Calculated properties

PET-OMAD-S (machine-learned potential) run on monoclinic HfZrPtTe4S2 in Cm, no. 8 (remark: doubtful: it includes the strain energy of another functional's geometry) finished: formation energy per atom = -0.73 eV per atom
WC run on orthorhombic magnesium aluminate in Cmcm, no. 63 (remark: doubtful: it includes the strain energy of another functional's geometry) finished: formation energy per atom = -3.03 eV per atom [observed: MgAl2O4 (spinel, Fd-3m): formation enthalpy -2300.3 kJ/mol (298 K)]
rMS-RPBEl run on tetragonal MgCdZn2S4 (magnesium cadmium zinc sulfide) in I-42m, no. 121 finished: formation energy per atom = -0.83 eV per atom
PET-OMat-S (machine-learned potential) run on trigonal InGa3Al2As6 (indium gallium aluminum arsenide) in P3m1, no. 156 finished: formation energy per atom = -0.34 eV per atom
PET-OMat-S+D3(BJ) (machine-learned potential) run on NaCd2AlS4 in I-42m finished: formation energy per atom = -0.99 eV per atom
PET-OMAD-S (machine-learned potential) run on tetragonal Li2CdSnS4 (lithium cadmium tin sulfide) in I-42m, no. 121 finished: formation energy per atom = -0.87 eV per atom
PBEsol run on trigonal BGa3Al4N8 in P3m1, no. 156 finished: formation energy per atom = -0.98 eV per atom
r2SCAN run on orthorhombic Ti2SnO6 (titanium tin oxide) in Ima2, no. 46 finished: formation energy per atom = -2.60 eV per atom